Ce-doped {Tb₇Lu₅}[Sc₆Mg₂](Al₁₀Si₂)O₄₈
functional: PBEsol
unit-cell parameter of the host: 12.196 angstrom